DFT results

Compound  Space group  Functional  Remark  Result
Nb2Ga  I4/mmm, #139  r2SCAN+SOC  -  average DOS within approximately ±0.2 eV of the Fermi level 0.933 states/eV per atom; ⟨v_F⟩ 2.836 10⁵ m/s
PdGe  P213, #198  HSE06  doubtful: the average over energy may be far from the value at the Fermi level itself, and can even change the other way  average DOS within approximately ±0.2 eV of the Fermi level 0.225 states/eV per atom
Mn2AlGe  I4mm, #107  PBEsol  doubtful: the average over energy may be far from the value at the Fermi level itself, and can even change the other way  average DOS within approximately ±0.2 eV of the Fermi level 0.630 states/eV per atom
VPd  P4/mmm, #123  r2SCAN  -  average DOS within approximately ±0.2 eV of the Fermi level 0.886 states/eV per atom; ⟨v_F⟩ 4.071 10⁵ m/s; Drude plasma energy ħω_p averaged over directions 5.670 eV; free-carrier plasma energy in the ab plane 5.685 eV; ħω_p,c 5.639 eV; directionally averaged resistivity–mean free path product 7.172 10⁻¹⁶ Ω m²